Task: estimate the r2SCAN+SOC result for Ba4SbP (space group Cmcm) (remark: doubtful).
Answer: D(E) averaged from about 0.4 eV below to about 0.4 eV above E_F 0.481 states/eV per atom